DFT results

Formula	Space group	System	Method	Remark	Result
cubic C (carbon)	Fd-3m, no. 227	constant hydrostatic P = 8 GPa, tension ∥ [111], other σij relaxed, σ and ε referenced to the state under P alone	r²SCAN	-	transverse strain ε_[1-10] under an applied tensile strain of 1% -0.1 %; transverse strain ε_[1-10] under an applied tensile strain of 2.5% -0.1 %; transverse strain ε_[1-10] under an applied tensile strain of 5% -0.2 %; transverse strain ε_[1-10] under an applied tensile strain of 7.5% -0.3 %; transverse strain ε_[1-10] under an applied tensile strain of 10% -0.4 %; transverse strain ε_[1-10] under an applied tensile strain of 12.5% -0.5 %
cubic Al (aluminum)	Fm-3m, no. 225	compressed along the [110] axis, cell otherwise free to relax	r²SCAN	-	transverse strain perpendicular to the loading direction and to [001] at 0.8% compressive strain 0.2 %; transverse strain perpendicular to the loading direction and to [001] at 2% compressive strain 0.5 %; transverse strain perpendicular to the loading direction and to [001] at 4% compressive strain 1.0 %; transverse strain perpendicular to the loading direction and to [001] at 6% compressive strain 1.5 %; transverse strain perpendicular to the loading direction and to [001] at 8% compressive strain 2.1 %; transverse strain perpendicular to the loading direction and to [001] at 10% compressive strain 2.5 %
rhombohedral GeTe (germanium telluride)	R3m, no. 160	polar rhombohedral structure, in tension along [10-10], other stresses relaxed	r²SCAN	-	transverse strain ε_[-12-10] under an applied tensile strain of 1% -0.3 %; transverse strain ε_[-12-10] under an applied tensile strain of 1.75% -0.6 %; transverse strain ε_[-12-10] under an applied tensile strain of 2.1% -0.8 %
Rh	Fm-3m	under a constant hydrostatic pressure of 8 GPa, in tension along [100], other stresses relaxed, stress and strain counted from the hydrostatic state	r²SCAN	run without spin, though a magnetic state lies lower at the highest stress; past the first instability in r2SCAN	transverse strain ε_[010] under an applied tensile strain of 12.5% -3.1 %; transverse strain ε_[010] under an applied tensile strain of 15% -3.7 %; transverse strain ε_[010] under an applied tensile strain of 17.5% -4.3 %; transverse strain ε_[010] under an applied tensile strain of 20% -4.9 %; transverse strain ε_[010] under an applied tensile strain of 22.5% -5.3 %; transverse strain ε_[010] under an applied tensile strain of 25% -5.7 %
SrTiO3	Pm-3m	cubic perovskite structure, in tension along [100], other stresses relaxed	r²SCAN	in r2SCAN the structure is unstable, or nearly so, even before it's strained	transverse strain ε_[010] under an applied tensile strain of 15% -2.6 %; transverse strain ε_[010] under an applied tensile strain of 17.5% -2.9 %; transverse strain ε_[010] under an applied tensile strain of 20% -3.2 %; transverse strain ε_[010] under an applied tensile strain of 22.5% -3.4 %; transverse strain ε_[010] under an applied tensile strain of 25% -3.6 %; transverse strain ε_[010] under an applied tensile strain of 27.5% -3.8 %
orthorhombic TiSi2 (titanium disilicide)	Fddd, no. 70	C54-type structure, setting with b < a < c, [100] tensile loading, remaining stresses relaxed to zero	r²SCAN	-	transverse strain ε_[010] under an applied tensile strain of 1% -0.1 %; transverse strain ε_[010] under an applied tensile strain of 2.5% -0.2 %; transverse strain ε_[010] under an applied tensile strain of 5% -0.3 %; transverse strain ε_[010] under an applied tensile strain of 7.5% -0.5 %; transverse strain ε_[010] under an applied tensile strain of 8.8% -0.6 %; transverse strain ε_[010] under an applied tensile strain of 10% -0.7 %
hexagonal Co (cobalt)	P63/mmc, no. 194	stretched along [2-1-10] with all other stress components relaxed to a constant 2 GPa hydrostatic tension, stress and strain in excess of their hydrostatic values	GGA-PBEsol	-	lateral strain ε_lat normal to the plane containing the load axis and [0001] at 1% longitudinal tensile strain -0.4 %; lateral strain ε_lat normal to the plane containing the load axis and [0001] at 2.5% longitudinal tensile strain -1.0 %; lateral strain ε_lat normal to the plane containing the load axis and [0001] at 5% longitudinal tensile strain -2.1 %; lateral strain ε_lat normal to the plane containing the load axis and [0001] at 6.2% longitudinal tensile strain -2.7 %; lateral strain ε_lat normal to the plane containing the load axis and [0001] at 7.5% longitudinal tensile strain -3.3 %; lateral strain ε_lat normal to the plane containing the load axis and [0001] at 8.4% longitudinal tensile strain -3.7 %
MoSi2	I4/mmm	C11b structure, under a constant hydrostatic pressure of 4 GPa, in tension along [100], other stresses relaxed, stress and strain counted from the hydrostatic state	r²SCAN	past the first instability in r2SCAN	transverse strain ε_[010] under an applied tensile strain of 15% -3.4 %; transverse strain ε_[010] under an applied tensile strain of 16.2% -3.9 %; transverse strain ε_[010] under an applied tensile strain of 17.5% -4.9 %; transverse strain ε_[010] under an applied tensile strain of 20% -8.0 %
cubic SiC (silicon carbide)	F-43m, no. 216	under uniaxial tension along [100], all other stress components relaxed	r²SCAN	-	transverse strain ε_[010] under an applied tensile strain of 15% -2.1 %; transverse strain ε_[010] under an applied tensile strain of 17.5% -2.3 %; transverse strain ε_[010] under an applied tensile strain of 20% -2.3 %; transverse strain ε_[010] under an applied tensile strain of 22.5% -2.2 %; transverse strain ε_[010] under an applied tensile strain of 25% -2.1 %; transverse strain ε_[010] under an applied tensile strain of 27.5% -1.8 %
cubic TiN (titanium nitride)	Fm-3m, no. 225	under uniaxial tension along [100], all other stress components relaxed	r²SCAN	-	transverse strain ε_[010] under an applied tensile strain of 1% -0.2 %; transverse strain ε_[010] under an applied tensile strain of 2.5% -0.4 %; transverse strain ε_[010] under an applied tensile strain of 5% -0.8 %; transverse strain ε_[010] under an applied tensile strain of 7.5% -1.1 %
GaAs	F-43m	in tension along [100], other stresses relaxed	r²SCAN	-	lateral strain ε_lat normal to the plane containing the load axis and [010] at 15% longitudinal tensile strain -3.2 %; lateral strain ε_lat normal to the plane containing the load axis and [010] at 17.5% longitudinal tensile strain -3.5 %; lateral strain ε_lat normal to the plane containing the load axis and [010] at 20% longitudinal tensile strain -3.7 %; lateral strain ε_lat normal to the plane containing the load axis and [010] at 22.5% longitudinal tensile strain -4.0 %; lateral strain ε_lat normal to the plane containing the load axis and [010] at 25% longitudinal tensile strain -4.2 %; lateral strain ε_lat normal to the plane containing the load axis and [010] at 27.5% longitudinal tensile strain -4.6 %
cubic Ta (tantalum)	Im-3m, no. 229	stretched along [111] with all other stress components relaxed to a constant 2 GPa hydrostatic tension, stress and strain in excess of their hydrostatic values	r²SCAN	the structure may change to another form before the highest stress; past the first instability in r2SCAN	lateral strain ε_lat normal to the plane containing the load axis and [1-10] at 20% longitudinal tensile strain -5.7 %; lateral strain ε_lat normal to the plane containing the load axis and [1-10] at 22.5% longitudinal tensile strain -6.1 %; lateral strain ε_lat normal to the plane containing the load axis and [1-10] at 25% longitudinal tensile strain -6.5 %; lateral strain ε_lat normal to the plane containing the load axis and [1-10] at 27.5% longitudinal tensile strain -7.0 %; lateral strain ε_lat normal to the plane containing the load axis and [1-10] at 30% longitudinal tensile strain -7.4 %; lateral strain ε_lat normal to the plane containing the load axis and [1-10] at 32.5% longitudinal tensile strain -7.8 %